DFT results

NiO [Fm-3m] (gap: HSE06, wavelength: 193, period: 100, width: 30, height: 150) was studied in an index that was given by hand (remark: with an index that was given by hand), where its wire-grid polarizer extinction ratio at 193 nm equals 31.1 dB, its wire-grid transmittance T at λ = 193 nm equals 30 %, its film RI at 193 nm equals 2.03 and its 193 nm k value of the film equals 1.06. Ba2UN3 [C2/c] (gap: HSE06, wavelength: 193, period: 100, width: 30, height: 150) was studied in Meep, on r²SCAN, where its wire-grid polarizer extinction ratio at 193 nm equals 41.4 dB and its wire-grid transmittance T at λ = 193 nm equals 28 %. CaFe2Si2 [I4/mmm] was studied in Meep, on r²SCAN, where its wire-grid polarizer extinction ratio at 193 nm equals 22.7 dB and its wire-grid transmittance T at λ = 193 nm equals 28 %. Within Meep, on r²SCAN+U with the gap of HSE06, O3-KCrO2 is found to have a wire-grid polarizer extinction ratio at 193 nm of 17.4 dB and a wire-grid transmittance T at λ = 193 nm of 29 %. Within Meep, on r²SCAN with the gap of HSE06, C6Te2F12 [P21/c] is found to have a wire-grid polarizer extinction ratio at 193 nm of 6.7 dB and a wire-grid transmittance T at λ = 193 nm of 63 %. FeVO4·H2O [P-1] was studied in Meep, on r²SCAN+U with the gap of HSE06, where its wire-grid polarizer extinction ratio at 193 nm equals 27.8 dB and its wire-grid transmittance T at λ = 193 nm equals 32 %. Th3C2O [Immm] was studied in Meep, on r²SCAN+rVV10, where its wire-grid polarizer extinction ratio at 193 nm equals 33.7 dB and its wire-grid transmittance T at λ = 193 nm equals 28 %. ordered Ba0.8Sr0.2O [R-3m] was studied in Meep, on r²SCAN with the gap of HSE06, where its wire-grid polarizer extinction ratio at 193 nm equals 11.6 dB and its wire-grid transmittance T at λ = 193 nm equals 51 %. Ag5Au3 [Cmmm] was studied in Meep, on r²SCAN, where its wire-grid polarizer extinction ratio at 193 nm equals 9.7 dB and its wire-grid transmittance T at λ = 193 nm equals 23 %. Sc3RhZn2 [P-3m1] was studied in Meep, on r²SCAN, where its wire-grid polarizer extinction ratio at 193 nm equals 15.9 dB and its wire-grid transmittance T at λ = 193 nm equals 29 %. Within Meep, on r²SCAN+rVV10, BaCdBi2 [I4/mmm] is found to have a wire-grid polarizer extinction ratio at 193 nm of 8.2 dB and a wire-grid transmittance T at λ = 193 nm of 24 %. Within Meep, on r²SCAN with the gap of HSE06, BaCrF7 [P21/c] is found to have a wire-grid polarizer extinction ratio at 193 nm of 5.2 dB and a wire-grid transmittance T at λ = 193 nm of 53 %. Within an index that was given by hand, Ti3GeO8 [P2/m] (gap: HSE06, wavelength: 193, period: 100, width: 30, height: 150) (remark: with an index that was given by hand) is found to have a wire-grid polarizer extinction ratio at 193 nm of 34.0 dB, a wire-grid transmittance T at λ = 193 nm of 30 %, a film RI at 193 nm of 2.07 and a 193 nm k value of the film of 1.08. Within Meep, on r²SCAN+rVV10, Sb8Te3 [R-3m] is found to have a wire-grid polarizer extinction ratio at 193 nm of 9.0 dB and a wire-grid transmittance T at λ = 193 nm of 22 %. Within Meep, on r²SCAN with the gap of HSE06, chalcopyrite MgSiAs2 [I-42d] is found to have a wire-grid polarizer extinction ratio at 193 nm of 21.4 dB and a wire-grid transmittance T at λ = 193 nm of 33 %. Within Meep, on r²SCAN, In7Te [Fm-3m] is found to have a wire-grid polarizer extinction ratio at 193 nm of 1.0 dB and a wire-grid transmittance T at λ = 193 nm of 31 %.